Calculated properties

| crystal | symmetry | case | method | result |
|---|---|---|---|---|
| SrNiGe$_{3}$ | #107 | - | PBEsol | formation energy -0.53 eV/atom |
| CaZnGe$_{2}$O$_{6}$ | #148 | - | HSE06 | formation energy -1.97 eV/atom |
| Li$_{2}$RhO$_{3}$ | #71 | - | r2SCAN | atomic volume 8.7 Å³/atom |
| PtAuAs$_{2}$ | #164 | - | PBEsol | atomic volume 18.9 Å³/atom |
| LiIn$_{3}$Sb$_{2}$Te$_{2}$ | #115 | - | r2SCAN | formation energy -0.51 eV/atom |
| NbSn2S6 | C2/m | +3% uniaxial strain along [001] | rev-vdW-DF2 | near-Fermi-level density of states (DOS, window half-width ≈ 0.2 eV) 0.220 states/eV per atom; E$_{strain}$ 1.809 meV atom⁻¹; stress along the uniaxial loading direction (positive for tension) 0.941 GPa |
| SnTe$_{2}$ | #186 | - | LDA | near-Fermi-level density of states (DOS, window half-width ≈ 0.2 eV) 0.532 states/eV per atom |
| C$_{2}$H$_{6}$Cl$_{5}$SeTa | #36 | - | HSE06+D3 | calculated E$_{g}$^dir 3.315 eV |